Computed values

Task: estimate the DFT (r2SCAN) result for ordered C-for-Si substitution (1 per 8 Si sites) in silicon [Fd3̄m, cubic] (neutral Si7C cell of symmetry P-43m, in shear on (111) along [11-2], other stresses relaxed).
Answer: strain energy (at 21% shear strain) 123.1 meV/atom, strain energy (at 24.5% shear strain) 156.1 meV/atom, strain energy (at 26.5% shear strain) 175.2 meV/atom, strain energy (at 28% shear strain) 190.2 meV/atom and strain energy (at 31.5% shear strain) 223.1 meV/atom

Q: What does DFT (r2SCAN) give for molybdenum disilicide [I4/mmm, tetragonal] (C11b structure, in compression along [001], other stresses relaxed)?
A: The strain energy (at 0.8% compressive strain) is 1.4 meV/atom, the strain energy (at 2% compressive strain) is 9.0 meV/atom, the strain energy (at 4% compressive strain) is 38.1 meV/atom, the strain energy (at 6% compressive strain) is 91.1 meV/atom, the strain energy (at 8% compressive strain) is 171.9 meV/atom and the strain energy (at 10% compressive strain) is 284.3 meV/atom.

Task: estimate the DFT (r2SCAN) result for carbon [Fd3̄m, cubic] (in shear on (111) along [11-2], other stresses relaxed).
Answer: strain energy (at 21% shear strain) 347.6 meV/atom, strain energy (at 24.5% shear strain) 455.7 meV/atom, strain energy (at 28% shear strain) 570.9 meV/atom, strain energy (at 31.5% shear strain) 687.4 meV/atom and strain energy (at 33.2% shear strain) 741.9 meV/atom

Task: estimate the DFT (r2SCAN) result for gallium arsenide [F4̄3m, cubic] (in shear on (001) along [110], other stresses relaxed).
Answer: strain energy (at 21% shear strain) 172.9 meV/atom, strain energy (at 24.5% shear strain) 227.1 meV/atom, strain energy (at 28% shear strain) 283.8 meV/atom, strain energy (at 31.5% shear strain) 340.4 meV/atom and strain energy (at 35% shear strain) 386.7 meV/atom

Q: What does DFT (r2SCAN) give for TiN [Fm-3m] (in tension along [110], other stresses relaxed) (remark: past the first instability in r2SCAN)?
A: The strain energy (at 30% tensile strain) is 655.7 meV/atom, the strain energy (at 32.5% tensile strain) is 729.3 meV/atom, the strain energy (at 35% tensile strain) is 803.1 meV/atom, the strain energy (at 37.5% tensile strain) is 876.8 meV/atom, the strain energy (at 40% tensile strain) is 950.0 meV/atom and the strain energy (at 42.5% tensile strain) is 1022.6 meV/atom.

Task: estimate the DFT (r2SCAN) result for silica [P3₁21, trigonal] (α-quartz structure, in shear on (01-11) along [-12-1-3], other stresses relaxed) (remark: the indices depend on the axes' setting, which may be turned 180° about c from the usual one).
Answer: strain energy (at 42% shear strain) 263.4 meV/atom, strain energy (at 43% shear strain) 277.6 meV/atom, strain energy (at 43.8% shear strain) 289.8 meV/atom, strain energy (at 44.6% shear strain) 304.1 meV/atom and strain energy (at 45.5% shear strain) 312.8 meV/atom

Task: estimate the DFT (r2SCAN) result for Mo [Im-3m] (in compression along [100], other stresses relaxed).
Answer: strain energy (at 10.5% compressive strain) 248.3 meV/atom and strain energy (at 12% compressive strain) 314.3 meV/atom

Task: estimate the DFT (r2SCAN) result for ordered Si-for-N substitution (1 per 8 N sites) in aluminum nitride [P6₃mc, hexagonal] (wurtzite structure, neutral Al8N7Si cell of symmetry P3m1, in shear on (10-10) along [-12-10], other stresses relaxed).
Answer: strain energy (at 1.4% shear strain) 0.2 meV/atom, strain energy (at 3.5% shear strain) 1.5 meV/atom, strain energy (at 7% shear strain) 7.6 meV/atom, strain energy (at 10.5% shear strain) 19.6 meV/atom, strain energy (at 14% shear strain) 38.3 meV/atom and strain energy (at 17.5% shear strain) 62.9 meV/atom

Task: estimate the DFT (r2SCAN) result for LiNbO3 [R3c] (LiNbO3-type structure, in compression along [2-1-10], other stresses relaxed).
Answer: strain energy (at 12% compressive strain) 90.0 meV/atom, strain energy (at 14% compressive strain) 119.8 meV/atom and strain energy (at 16% compressive strain) 150.6 meV/atom

Task: estimate the DFT (r2SCAN) result for BN [F-43m] (in tension along [111], other stresses relaxed).
Answer: strain energy (at 10% tensile strain) 132.4 meV/atom, strain energy (at 10.6% tensile strain) 144.8 meV/atom, strain energy (at 11.2% tensile strain) 156.6 meV/atom and strain energy (at 12.5% tensile strain) 176.3 meV/atom

Task: estimate the DFT (r2SCAN) result for nickel monoaluminide [Pm3̄m, cubic] (in tension along [211], other stresses relaxed).
Answer: strain energy (at 21.9% tensile strain) 177.2 meV/atom, strain energy (at 22.5% tensile strain) 183.1 meV/atom, strain energy (at 23.8% tensile strain) 196.1 meV/atom and strain energy (at 25% tensile strain) 208.4 meV/atom

Task: estimate the DFT (r2SCAN) result for aluminum [Fm3̄m, cubic] (in compression along [100], other stresses relaxed).
Answer: strain energy (at 0.8% compressive strain) 0.3 meV/atom, strain energy (at 2% compressive strain) 2.0 meV/atom, strain energy (at 4% compressive strain) 8.5 meV/atom, strain energy (at 6% compressive strain) 19.3 meV/atom, strain energy (at 8% compressive strain) 33.8 meV/atom and strain energy (at 10% compressive strain) 51.9 meV/atom